Computed values

Formula  Symmetry  Theory  Result
Mn5(TeO3)4Cl2  P2_1/c  r2SCAN+U+rVV10  in-plane me* 1.6 m₀; electron DOS mass mde 3.8 m₀; effective density of states for electrons at room temperature 1.8e+20 per cm³; CB1–CB2 separation within the CBM spin channel 0.00 eV; spin splitting between the conduction band edges 0.01 eV; effective hole mass 11 m₀
Mg5GeBr12  C2/m  r2SCAN+rVV10  in-plane me* 0.53 m₀; electron DOS mass mde 1.0 m₀; effective density of states for electrons at room temperature 2.6e+19 per cm³; energy distance from the lowest conduction band to the next 0.45 eV; effective hole mass 2.9 m₀; hole mass mh along the layers 2.1 m₀
NaGeCl3  P21/c  r2SCAN+rVV10  in-plane me* 0.56 m₀; electron DOS mass mde 3.3 m₀; effective density of states for electrons at room temperature 1.5e+20 per cm³; energy distance from the lowest conduction band to the next 0.00 eV; effective hole mass 1.2 m₀; hole mass mh along the layers 1.0 m₀
HgCdAsBr  Pmma  r2SCAN+rVV10  in-plane me* 0.16 m₀; electron DOS mass mde 0.19 m₀; effective density of states for electrons at room temperature 2.1e+18 per cm³; energy distance from the lowest conduction band to the next 0.83 eV; effective hole mass 0.51 m₀; hole mass mh along the layers 0.35 m₀
thallium mercury indium bromide (TlHg2InBr4)  P1  r2SCAN+rVV10  in-plane me* 0.55 m₀; electron DOS mass mde 1.3 m₀; effective density of states for electrons at room temperature 3.8e+19 per cm³; energy distance from the lowest conduction band to the next 0.24 eV; effective hole mass 0.88 m₀; hole mass mh along the layers 0.74 m₀
C6H8CuN10O2  P21/c  r2SCAN+rVV10  in-plane me* 12 m₀; electron DOS mass mde 6.0 m₀; effective density of states for electrons at room temperature 3.7e+20 per cm³; CB1–CB2 separation within the CBM spin channel 0.00 eV; spin splitting between the conduction band edges 2.05 eV; effective hole mass 5.9 m₀
Ag2Bi2Al2S3Cl8  P-62c  r2SCAN+rVV10  in-plane me* 0.59 m₀; electron DOS mass mde 0.56 m₀; effective density of states for electrons at room temperature 1.1e+19 per cm³; energy distance from the lowest conduction band to the next 0.06 eV; effective hole mass 0.65 m₀; mh* (DOS) 2.2 m₀
Mn2SiO3(OH)2·H2O  Pca21  r2SCAN+U+rVV10  in-plane me* 0.43 m₀; electron DOS mass mde 0.44 m₀; effective density of states for electrons at room temperature 7.3e+18 per cm³; CB1–CB2 separation within the CBM spin channel 1.04 eV; effective hole mass 43 m₀; hole mass mh along the layers 31 m₀